Computed values

Crystal & Space group & Case & Method & Remark & Result \\
\hline
SiO2 on Si(110) & - & Si dangling bond (backed by three Si, a centre of the Pb family) near the interface, 0.9 Å into the Si from interface 2 & TASK & one site in one model; shallow levels aren't counted & stable charge with the Fermi level at the VBM of Si 0.00 e; stable charge with the Fermi level at the CBM of Si -1 e \\
lanthanum gallium chloride (La$_3$Ga$_4$Cl) & I4/mcm, no. 140 & cell and coordinates from the r²SCAN meta-GGA & HSE06 + Boltzmann transport with a constant relaxation time & the same calculation in r2SCAN missed its lab check on Hall coefficients for a constant mean free path; the mean Hall coefficient's sign depends on the scattering that is assumed & ordinary weak-field Hall coefficient at 295 K (negative if electron-like) (field along a) -2.33 ×10⁻¹⁰ m³/C; ordinary weak-field Hall coefficient at 295 K (negative if electron-like) (field along c) 22.4 ×10⁻¹⁰ m³/C; ordinary weak-field Hall coefficient at 295 K (negative if electron-like) (averaged over directions) 5.90 ×10⁻¹⁰ m³/C \\